## Li$_2$SiSeS$_2$ in Cmc2$_1$
DFT (r2SCAN) results
hole effective mass along the c axis: 1.4 mₑ
effective mass of holes in the b direction: 2.9 mₑ
hole effective mass along the a axis: 2.9 mₑ